Calculated properties

| crystal | symmetry | case | method | calculated E$_{gap}$ [eV] |
|---|---|---|---|---|
| trigonal CsScGeBr$_6$(11$\bar{2}$0) slab | P312 | 14.0 Å thick layer | hybrid DFT (HSE06) | 3.93 |
| monoclinic ordered Ge$_{0.4}$Si$_{0.6}$(100) slab | C2/c | 8.7-Å-thick slab passivated with hydrogen | hybrid DFT (HSE06) | 2.23 |
| Ru2Rh3Pt4 | C2/m | (100) surface, 21.8 Å film | HSEsol | 0.00 |
| BaCoO3 | Cmcm | (100) surface, 5.7 Å film | DFT-PBEsol | 0.00 |
| tetragonal MgZr$_4$Rh$_5$(101) slab | P4/mmm | 12.7 Å thick layer | r²SCAN+rVV10 | 0.00 |
| SmPdZn | P-62m | (10-10) surface, 6.2 Å film | DFT-PBEsol | 0.00 |
| Bi2Si2O7 | C2/m | - | DD-r²SCANH | 4.31 |
| hexagonal MgScPt(10$\bar{1}$0) slab | P$\bar{6}$2m | 18.4 Å thick layer | hybrid DFT (HSE06) | 0.00 |
| monoclinic ordered MoS$_{0.5}$Te$_{0.5}$Se | Pm | - | revTPSS | 0.00 |
| Pb4SnSe2Te3 | C2/m | (010) surface, 8.9 Å film | HISS | 1.52 |
| tetragonal Pd$_2$NiIn$_3$ | P4/mmm | - | hybrid DFT (HSE06) | 0.00 |
| trigonal ordered Mg$_{0.5}$Cd$_{1.5}$Cu$_3$Ga | P3m1 | - | DFT (r2SCAN) | 0.00 |
| tetragonal CsRbOsO$_4$ | I$\bar{4}$ | - | hybrid DFT (HSE06) | 2.53 |
| tetragonal Sc$_2$PdCu$_2$ | P4/mbm | - | r²SCAN+rVV10 | 0.00 |
| monoclinic Y$_2$Se$_3$ | C2/c | - | GW (G0W0@PBE) | 2.22 |
| monoclinic V$_2$MoS$_6$ | C2/m | freestanding sheet, thickness 1 layer | r²SCAN+D3(BJ) | 0.00 |